{"compound": "U2Cu4Sb5", "space_group": "I4/mmm, No. 139", "method": "r2SCAN meta-GGA", "net moment [μB/atom]": 0.43}
{"compound": "HfFe4Al", "space_group": "F-43m, No. 216", "system": "parallel spin configuration", "method": "DFT (PBEsol)", "net moment [μB/atom]": 0.93}
{"compound": "Co3Ti2S2", "space_group": "R-3m, No. 166", "system": "in the Co3Sn2S2 lattice", "method": "DFT-LDA", "net moment [μB/atom]": 0.12}
{"compound": "TiV2S6", "space_group": "P-31m, No. 162", "method": "DFT-LDA", "net moment [μB/atom]": 0.11}
{"compound": "YMnOTe2", "space_group": "C2/m, No. 12", "method": "DFT (PBEsol)", "net moment [μB/atom]": 0.79}
{"compound": "CoNi2", "space_group": "C2/m, No. 12", "method": "PBEsol+SOC", "net moment [μB/atom]": 0.96}
{"compound": "Ba2MnO3", "space_group": "P-3m1, No. 164", "system": "external pressure of 16 GPa", "method": "LDA+U", "net moment [μB/atom]": 0.83}
{"compound": "CrVZrN3", "space_group": "P3m1, No. 156", "method": "DFT (PBEsol)", "net moment [μB/atom]": 0.38}
{"compound": "CoPd4In3", "space_group": "P2/m, No. 10", "system": "(001) biaxial strain, ε = -0.8%", "method": "DFT (PBEsol)", "net moment [μB/atom]": 0.00}
{"compound": "Ni2CuGa", "space_group": "P4/mmm, No. 123", "system": "in the Ni2CuSn lattice", "method": "WC", "net moment [μB/atom]": 0.00}
{"compound": "Zn2Gd", "space_group": "Fd-3m, No. 227", "method": "DFT (PBEsol)", "remark": "not the ground state", "net moment [μB/atom]": 2.43}
{"compound": "Fe2Ga", "space_group": "P-3m1, No. 164", "method": "revTPSS", "net moment [μB/atom]": 1.55}
{"compound": "Co2PtNi", "space_group": "P4/mmm", "system": "-0.8% biaxial strain in the (001) plane", "method": "OFR2", "net moment [μB/atom]": 1.16}
{"compound": "CrFCl2", "space_group": "Immm, No. 71", "system": "(001) biaxial strain, ε = +2%", "method": "rev-vdW-DF2", "net moment [μB/atom]": 0.75}
{"compound": "Fe6BSi2", "space_group": "P-62m, No. 189", "system": "(0001) biaxial strain, ε = +3%", "method": "DFT (PBEsol)", "net moment [μB/atom]": 1.32}
{"compound": "ErCoC", "space_group": "P42/mmc", "system": "+0.8% uniaxial strain along [100]", "method": "DFT (PBEsol)", "net moment [μB/atom]": 1.06}